r²SCAN gives C3 Ca3 Cl2 in Cmcm, No. 63 (remark: doubtful: the result may have an error that comes from the set-up or the analysis) a calculated max. energy gap near E$_{F}$ of 1.656 eV. DSH gives a P substitutional on S (P$_\text{S}$) in In2 S2 Se1 in I4$_{1}$md, No. 109 (substituted fraction x = 1/16) a calculated max. energy gap near E$_{F}$ of 2.487 eV, a calculated occupied-unoccupied gap of 2.487 eV, a net spin magnetic moment per cell of 1 μB and a maximum site-projected spin moment of 0.487 μB.